Calculated properties

Crystal, Symmetry, System, Functional, Remark, Result
VN, P-6m2, interstitial Mn, r2SCAN meta-GGA, -, Mn Bader charge 0.20 e; μ(Mn) 0 μ_B; V_rel 16.1 Å3; nearest Mn–N separation 1.67 Å; nearest Mn–V separation 2.13 Å
Si3Ge (P-4m2) with In on 0.521% of the Si sites (1.9×10²⁰ cm⁻³), -, "ordered alloy, periodic array of neutral dopants, site beside 2 Si and 2 Ge, at the undoped r2SCAN lattice, site symmetry mm2", r2SCAN meta-GGA, "not checked against measurements; another form is close in energy, and other methods may prefer it", lattice strain parallel to c on releasing the cell constraint 0.082 %; stress-free strain perpendicular to c 0.069 %; Δa/a per unit doping concentration 3.88 Å3; computed ΔEg from dopant-induced strain only 0.004 eV
reaction AlH3(N(CH3)3)* → AlH3* + N(CH3)3* on Al/Co-terminated CoAl(110) precovered with 17.6 Co per nm², -, 0.91 nm² cell, harmonic transition-state theory on RPBE//rev-vdW-DF2, "the barrier may be far too high, as the path may not begin at the reactant's lowest pose; may include the slab's own magnetism; the path may rise further; only an estimate, as no saddle converged; may be too fast, as any rise to the separated fragments isn't counted; further bonds break past the saddle", common logarithm of the reaction probability per molecule striking the surface from the gas at 300 °C -19.0
hexagonal aluminum nitride, #186, "Al-site Ti at an a-type TED, Burgers vector 1/3⟨11-20⟩, line along [0001], glide plane (1-100), core structure: 4 ring, one defect per 10.0 Å of line", r2SCAN meta-GGA, -, "d_min(Ti–X) in bulk, X = any neighboring atom, charge state +1 1.91 Å; Löwdin charge of Ti in the bulk, charge state +1 1.33 e"
hafnium oxide, -, "primary knock-on hafnium atom, monoclinic baddeleyite structure, axes a < b < c, β = 99°, bonded to 7 O, 192-atom cell at 0 K, kicked about 3° off [-100], 46° from pointing at a bonded neighbour, on a line that passes 0.9 Å from the O atom 3.4 Å ahead, one trajectory after a recoil of 46.9 eV", r²SCAN molecular dynamics, -, time of maximum potential energy 118.8 fs; displacement of the primary knock-on atom from its lattice site at maximum potential energy 3.85 Å; minimum Hf–Hf distance reached in the cell 2.15 Å; minimum Hf–O distance reached in the cell 1.56 Å; minimum O–O distance reached in the cell 1.97 Å
α-alumina, #167, "interstitial Ni atom, charge +1, spin 1/2, about Ci symmetry, nucleus: Al with 6 O at 1.84 to 1.97 Å, 3.67 Å from the atom with the most spin, mean of 2 alike", DD-PBE0 on HSE06 geometries, -, ²⁷Al quadrupolar coupling constant 2.10 MHz; atomic spin population (Voronoi partitioning) 0.001 electrons
"Si(100)-(2×1) with two Cl atoms per dimer, one at each end", -, "surface Si atom (bonded to 3 Si, and to F of the adsorbate; 2.0 Å below the adsorbate-free surface's top heavy atom) beside reacted TaF5 (turned into ClF5Ta (with Cl from the slab, on Si)), coverage 0.85 per nm²", PBEsol ΔSCF on r²SCAN+rVV10 geometries, "its lab check passed, but had no case like this; other products may be lower", "Si 2p3/2 core ionization energy (relative to the vacuum level of the surface with no adsorbate, calibrated using one experimental peak) 106.34 eV; Si 2p3/2 CLS relative to the substrate component 1.33 eV"
gas-phase ligand-exchange reaction W(CH3)6 + SiH2Cl2 → W(CH3)5Cl + SiH2ClCH3, -, -, ωB97X-D3(BJ), -, entropy of reaction at 298 K and 1 bar 7.6 J/(mol K); zero-point energy correction to the reaction enthalpy 3.3 kJ/mol
a-InZnO (In:Zn = 5:1), -, "In atom (neighbours O at 2.05, 2.07 and 2.18 Å; H at 1.86 and 1.88 Å; nearest metal In at 3.27 Å; 1.78 Å from the defect) at an O vacancy holding two H (charge 0; as two H on metals; the missing O was bonded to 3 In; nearest metals In at 1.8 Å, In at 2.2 Å, In at 2.3 Å, In at 3.1 Å and In at 3.3 Å)", r2SCAN meta-GGA, not checked against measurements; a learned potential made the glass; includes a lasting rearrangement of the glass; with the core hole its sign may differ, "In 1s XPS binding energy shift (initial-state approximation) referenced to the mean of all In sites in the defect-free film 0.26 eV; In 1s binding energy shift in the initial-state approximation, relative to the same atom without the defect 0.33 eV"
orthorhombic titanium disilicide, #63, "Sb atom occupying a Si lattice site, the lowest of the inequivalent sites", optB86b-vdW on r²SCAN geometries, not checked against measurements, solution energy of Sb relative to bulk Sb and bulk Si 1.61 eV
SiO2/Si(110), -, "Si dangling bond (backed by three Si, a centre of the Pb family) near the interface, 0.9 Å into the Si from interface 1, total charge 0, reaction: Si• + NH3 → Si-NH2 + H", r²SCAN + transition-state theory with a kT/h prefactor, "one path at one site in one model; the bonds that change differ from those named; the released atom ends up bonded, not free; the products have a lower arrangement; not checked against measurements", zero-point-corrected log10 of the reverse reaction rate in s⁻¹ at 125 °C 10.9; zero-point-corrected log10 of the reverse reaction rate in s⁻¹ at 400 °C 12.0
cubic rhodium aluminide, #221, "Co diffusing by the vacancy mechanism, on Al's site, paired with a vacancy of Al", r2SCAN meta-GGA, not checked against measurements; activation energies built on it missed their lab check, "migration barrier in all three dimensions 2.49 eV; maximum saddle-point energy of the dopant-moving jumps, with the lowest dopant–vacancy pair as zero 2.49 eV"
amorphous indium gallium zinc oxide with an atomic ratio of In:Ga:Zn = 10:1:1, -, "O atom (of a hydroxyl; neighbours Zn at 2.00 Å (which has 5 O), In at 2.26 Å (6 O), In at 2.33 Å (6 O); H at 0.979 Å; 0.98 Å from the defect) at an O vacancy holding two H (charge +2; as one H on metal and a hydroxyl; the missing O was bonded to 3 In and 1 Ga; nearest metals Ga at 1.8 Å, In at 2.2 Å, In at 2.5 Å, In at 2.8 Å and In at 3.6 Å)", HSE06 on r²SCAN geometries, such values missed their lab check; a learned potential made the glass; includes a lasting rearrangement of the glass, C_Q(¹⁷O) -6.55 MHz; electric-field-gradient (EFG) asymmetry η 0.06
gaseous Hf(NMe2)3(OH), -, name: tris(dimethylamido)(hydroxo)hafnium, binary-encounter-Bethe (BEB) theory on G0W0 levels//ωB97X-D3(BJ), not checked against measurements, Maxwellian electron-impact ionization rate coefficient at Te = 2 eV 1.4e-15 m³/s; Maxwellian electron-impact ionization rate coefficient at Te = 3 eV 9e-15 m³/s; Maxwellian electron-impact ionization rate coefficient at Te = 5 eV 5.1e-14 m³/s; Maxwellian electron-impact ionization rate coefficient at Te = 10 eV 2.4e-13 m³/s
cubic molybdenum, #229, "Au solute atom at the (110) surface, unreconstructed, with the step along [1-11], on the vicinal (5 4 -1) surface with terraces 11.5 Å wide, one Au per 8.1 Å of step, with Au attached to the step as an adatom", GGA-PBEsol, converged only to about 0.04 eV, work function change relative to the clean surface 0.10 eV
gaseous ScCl2(NCO), -, name: dichloro(isocyanato)scandium, binary-encounter-Bethe (BEB) theory on G0W0 levels//ωB97X-D3(BJ), not checked against measurements, Maxwellian electron-impact ionization rate coefficient at Te = 2 eV 2.3e-16 m³/s; Maxwellian electron-impact ionization rate coefficient at Te = 3 eV 2.4e-15 m³/s; Maxwellian electron-impact ionization rate coefficient at Te = 5 eV 1.8e-14 m³/s; Maxwellian electron-impact ionization rate coefficient at Te = 10 eV 9.8e-14 m³/s